DFT results

1. subsurface interstitial H under the Ru/Si-terminated CsCl-type RuSi(110) surface, hydrogen overlayer of 9.6 atoms/nm² (7 per cell), most loosely bound atom at its most stable interstitial site within a depth of 2.15 Å, others left adsorbed: BEEF-vdW on rescaled rev-vdW-DF2 geometries (remark: the same calculation in rev-vdW-DF2 missed its lab check on pure metals) ΔE vs. H(ads) 1.28 eV
2. subsurface interstitial H under the Al-terminated Al3Ta(110) surface, the most weakly bound atom of an adsorbed layer of 10.0 H atoms/nm² (7 per cell), with the others left on the surface, most stable site 2.15 to 5 Å deep: RPBE on rescaled rev-vdW-DF2 geometries (remark: the same calculation in rev-vdW-DF2 missed its lab check on pure metals) ΔE vs. H(ads) 0.76 eV
3. subsurface H interstitial in Mo(110), hydrogen overlayer of 10.7 atoms/nm² (6 per cell), most loosely bound atom at its most stable interstitial site within a depth of 2.15 Å, others left adsorbed: BEEF-vdW on rescaled rev-vdW-DF2 geometries (remark: the same calculation in rev-vdW-DF2 missed its lab check on pure metals) ΔE vs. H(ads) 1.06 eV
4. subsurface H interstitial at the Si-terminated IrSi(011) surface, axes b < a < c, the most weakly bound atom of an adsorbed layer of 10.2 H atoms/nm² (8 per cell), with the others left on the surface, most stable site up to 2.15 Å deep: BEEF-vdW on rescaled rev-vdW-DF2 geometries (remark: the same calculation in rev-vdW-DF2 missed its lab check on pure metals) ΔE vs. H(ads) 1.54 eV
5. subsurface interstitial H under the Si-terminated PtSi(011) surface, axes b < a < c, 1.3 H atoms/nm², most stable site up to 2.37 Å deep: RPBE on rescaled rev-vdW-DF2 geometries (remark: the same calculation in rev-vdW-DF2 missed its lab check on pure metals; a host atom moved far off its site; reference state: run without spin, though it may be magnetic) ΔE vs. H(ads) 1.55 eV
6. subsurface H interstitial at the Si-terminated CoSi2(111) surface, hydrogen overlayer of 10.1 atoms/nm² (5 per cell), most loosely bound atom at its most stable interstitial site within a depth of 2.58 Å, others left adsorbed: BEEF-vdW on rescaled rev-vdW-DF2 geometries (remark: the same calculation in rev-vdW-DF2 missed its lab check on pure metals; the thin clean slab is slightly more stable with its upper planes slid) ΔE vs. H(ads) 1.38 eV
7. H at a subsurface interstitial site of the Co/Si-terminated CoSi(100) surface, 1.3 H/nm², most stable site at a depth of 2.15–4.3 Å: BEEF-vdW on rescaled rev-vdW-DF2 geometries (remark: the same calculation in rev-vdW-DF2 missed its lab check on pure metals) ΔE vs. H(ads) 1.06 eV
8. subsurface H interstitial in W(110), hydrogen overlayer of 15.8 atoms/nm² (9 per cell), most loosely bound atom at its most stable interstitial site within a depth of 2.15 Å, others left adsorbed: BEEF-vdW on rescaled rev-vdW-DF2 geometries (remark: the same calculation in rev-vdW-DF2 missed its lab check on pure metals; metastable, as a structure with another adatom moved lies lower) ΔE vs. H(ads) 1.21 eV
9. subsurface interstitial H under the Al/Ir-terminated IrAl(110) surface, the most weakly bound atom of an adsorbed layer of 9.8 H atoms/nm² (5 per cell), with the others left on the surface, most stable site up to 2.15 Å deep: rev-vdW-DF2 (remark: this method missed its lab check on pure metals) ΔE vs. H(ads) 1.23 eV
10. subsurface H interstitial in Ir(100), 1.7 H/nm², most stable site at a depth of 2.15–4.3 Å: BEEF-vdW on rescaled rev-vdW-DF2 geometries (remark: the same calculation in rev-vdW-DF2 missed its lab check on pure metals; the real surface reconstructs, unlike this one; reference state: not fully relaxed) ΔE vs. H(ads) 1.54 eV
11. H at a subsurface interstitial site of the Ni/Si-terminated NiSi(111) surface, axes b < a < c, the most weakly bound atom of an adsorbed layer of 10.4 H atoms/nm² (8 per cell), with the others left on the surface, most stable site up to 2.15 Å deep: BEEF-vdW on rescaled rev-vdW-DF2 geometries (remark: the same calculation in rev-vdW-DF2 missed its lab check on pure metals; reference state: metastable, as a structure with two adatoms bonded lies lower) ΔE vs. H(ads) 0.45 eV
12. subsurface interstitial H under the Al/Rh-terminated RhAl(110) surface, the most weakly bound atom of an adsorbed layer of 10.6 H atoms/nm² (8 per cell), with the others left on the surface, most stable site 2.15 to 4.3 Å deep: RPBE on rescaled rev-vdW-DF2 geometries (remark: the same calculation in rev-vdW-DF2 missed its lab check on pure metals) ΔE vs. H(ads) 1.35 eV
13. subsurface H interstitial in Cu(111), hydrogen overlayer of 9.9 atoms/nm² (5 per cell), most loosely bound atom at its most stable interstitial site within a depth of 2.15 Å, others left adsorbed: rev-vdW-DF2 (remark: this method missed its lab check on pure metals) ΔE vs. H(ads) 0.58 eV
14. subsurface H interstitial in Pt(111), hydrogen overlayer of 14.8 atoms/nm² (7 per cell), most loosely bound atom at its most stable interstitial site within a depth of 2.15 Å, others left adsorbed: RPBE on rescaled rev-vdW-DF2 geometries (remark: the same calculation in rev-vdW-DF2 missed its lab check on pure metals) ΔE vs. H(ads) 0.60 eV
15. subsurface interstitial H under the Ni-terminated δ-Ni2Si(100) surface, axes b < a < c, 1.9 H atoms/nm², most stable site 2.15 to 4.3 Å deep: RPBE on rescaled rev-vdW-DF2 geometries (remark: the same calculation in rev-vdW-DF2 missed its lab check on pure metals) ΔE vs. H(ads) 1.13 eV
16. interstitial hydrogen just below the silicon-terminated (111) surface of C54-phase TiSi2, axes a < b < c, the most weakly bound atom of an adsorbed layer of 10.3 H atoms/nm² (7 per cell), with the others left on the surface, most stable site 2.15 to 4.3 Å deep: RPBE on rescaled rev-vdW-DF2 geometries (remark: the same calculation in rev-vdW-DF2 missed its lab check on pure metals; the clean surface is partly reconstructed; the layer reconstructs the surface, and other reconstructions may be lower) ΔE vs. H(ads) 0.59 eV
17. subsurface H interstitial in Rh(111), weakest-bound of 6 H_ads per cell (10.6 nm⁻²) taken to its lowest-energy site with depth between 2.15 and 4.3 Å, the rest remaining H_ads: BEEF-vdW on rescaled rev-vdW-DF2 geometries (remark: the same calculation in rev-vdW-DF2 missed its lab check on pure metals) ΔE vs. H(ads) 0.72 eV
18. subsurface H interstitial in Ru(0001), hydrogen overlayer of 15.7 atoms/nm² (9 per cell), most loosely bound atom at its most stable interstitial site within a depth of 2.15 Å, others left adsorbed: r2SCAN+rVV10 on rescaled rev-vdW-DF2 geometries (remark: the same calculation in rev-vdW-DF2 missed its lab check on pure metals) ΔE vs. H(ads) 0.92 eV